Computed values

When Pb_In (site 2 of 3) in hexagonal Pt3In2 (P6_3/mmc) (sublattice concentration 1/16) is calculated with DFT-r2SCAN, the lattice parameter a is 5.617 Å, the unit-cell edge length c is 13.88 Å, the average bond length at the dopant site (6 nearest neighbors) is 2.774 Å and the change in cell volume per atom is 0.514 %.
We ran BEEF-vdW on monoclinic Hf4Zr4C4N (C2/m) (remark: doubtful: it includes the strain energy of another functional's geometry) and found that its mixing energy relative to Hf8C4N and Zr8C4N in the R-3m structure is 0.369 meV/atom.
We ran rev-vdW-DF2 on neutral Se_Te (site 2 of 2) in trigonal ordered PtSSe0.6Te0.4 (P3m1) (relative to the pure elements, supercell of 45 atoms) (remark: doubtful: it includes the strain energy of another functional's geometry) and found that its E_form is -0.5 eV.
When triclinic ordered CuGa2S3I0.5Br0.5 (P1) is calculated with DFT-r2SCAN, the computed band gap is 1.2 eV.
We ran SG4 on Zn_Cu in tetragonal Cu2NiAsS4 (I-42m) (sublattice concentration 1/8) and found that its density of states N(E) averaged over approximately EF ± 0.4 eV is 0.544 states/eV per atom.
When Hf_Bi in monoclinic LaBiO4 (P2_1/c) (sublattice concentration 1/4) is calculated with DFT-HSE06, the computed largest Eg near the Fermi energy is 1.965 eV, the computed energy gap between occupied and unoccupied states is 1.749 eV, the total magnetic moment per cell is 1 μB and the maximum spin magnetic moment on a single atom is 0.785 μB.
We ran DFT-r2SCAN on a (010) slab of AcLaS4 (thickness ≈ 8 Å, indices referred to the ordered cell, Y substituted for the outermost Ac) and found that its computed lowest direct bandgap is 1.644 eV.
When neutral V_Sc in tetragonal ScPt5Pd2 (I4/mmm) (relative to the pure elements, supercell of 32 atoms) is calculated with vdW-DF-C09 (remark: doubtful: it includes the strain energy of another functional's geometry), the E_form is 5.9 eV.
When P_S (next to 4 Sn and 2 Sr) in orthorhombic SrSnS2 (Pmc2_1) (sublattice concentration 1/16) is calculated with DFT-HSE06, the computed largest Eg near the Fermi energy is 0.247 eV and the computed energy gap between occupied and unoccupied states is 0.000 eV.
When the (0001) surface of VRu3 (P63/mmc) (4.2 Å film) is calculated with DFT-PBEsol, the density of states N(E) averaged over approximately EF ± 0.2 eV is 1.268 states/eV per atom.
We ran DFT-r2SCAN on monoclinic RuCuO4 (001) (P2_1/c) (thickness t = 10.3 Å) and found that its E_surf is 0.9 J m⁻².
We ran r²SCAN+rVV10 on Al substituting for Si in BaCuSi2P3 (P21/m) (1 in 8) and found that its substitutional energy is 0.1 eV.
When monoclinic VH4O2ICl (Cm) is calculated with DFT-PBEsol (remark: not the ground state), the mass density is 3.197 g cm⁻³, the nearest-neighbor distance averaged over all atoms is 1.429 Å, the lattice parameter a is 7.556 Å, the b is 9.106 Å, the unit-cell edge length c is 3.822 Å and the cell angle beta (conventional cell) is 100.0 degrees.
When tetragonal La2YNi2B2N3 (100) (I4/mmm) (thickness t = 7.3 Å) is calculated with DFT-HSE06 (remark: doubtful: it includes the strain energy of another functional's geometry), the E_surf is 1.5 J m⁻².
We ran WC on monoclinic Sr4Zn2As2BiSb (Cm) (remark: doubtful: the gap is so narrow that the bands may be inverted) and found that its effective mass of electrons is 0.49 m₀.
We ran AM05 on a (100) slab of WAgCu (approximately 11 Å thick, with Ni on the outermost Ag sites) and found that its density of states N(E) averaged over approximately EF ± 0.2 eV is 0.653 states/eV per atom.
We ran DFT-HSE06 on Sr2CuCrO3S (P4/nmm) and found that its net magnetization is 0.4 μB per atom.
We ran DFT-r2SCAN on rhombohedral MnGa2S4 (R3m) and found that its net magnetization is 0.7 μB per atom.
We ran EAM (force field) on tetragonal Ti8Al (I4/mmm) and found that its bulk modulus B is 106 GPa.
We ran DFT-PBEsol on Ga7P3As2Sb2 (Cm) and found that its E_form is -0.3 eV/atom.
When a neutral Ga-on-Co antisite in Sc3RuCo2Ga3 (P31m) (27-atom cell) is calculated with r²SCAN+rVV10, the density of states N(E) averaged over approximately EF ± 0.4 eV is 0.679 states/eV per atom, the spin polarization ratio near the Fermi energy is -16.19 %, the total magnetic moment per cell is 2.861 μB and the maximum spin magnetic moment on a single atom is 1.231 μB.
We ran DFT-HSE06 on neutral V_Mg in tetragonal Mg2Sc3Hf (P4/mmm) (relative to the pure elements, supercell of 24 atoms) (remark: doubtful: it includes the strain energy of another functional's geometry) and found that its E_form is 1.9 eV.
When orthorhombic Mg2CdS2Se (Cmc2_1) is calculated with r²SCAN+D4, the reciprocal of the direction-averaged inverse hole effective mass is 0.691 m₀.
When Sc4Pd2AgIn (R-3m) is calculated with DFT-PBEsol, the mean atomic volume is 19 Å^3/atom.